monoclinic ZrO2 [P21/c], Ga on Zr's site next to Ge on Zr's site, charge 0, spin 1/2, about C1 symmetry, nucleus: Zr with 7 O at 2.02 to 2.37 Å, 2.37 Å from the atom with the most spin by DD-PBE0 on HSE06 geometries (remark: a lower, rearranged state exists; the isotropic part lacks core polarization) → axial ⁹¹Zr hyperfine coupling b (A∥ = a + 2b) -2.25 MHz
hafnium zirconium oxide (HfZrO$_4$) [Pc], defect pair of a scandium atom occupying a hafnium lattice site and an aluminum atom occupying a zirconium lattice site, polar orthorhombic phase, Hf and Zr in alternate (001) planes, charge -1, spin 1/2, about C1 symmetry, nucleus: Zr with 7 O at 2.01 to 2.41 Å, 2.41 Å from the atom with the most spin by DD-PBE0 on HSE06 geometries (remark: this charge is never the stable one; the isotropic part lacks core polarization) → axial ⁹¹Zr hyperfine coupling b (A∥ = a + 2b) 0.23 MHz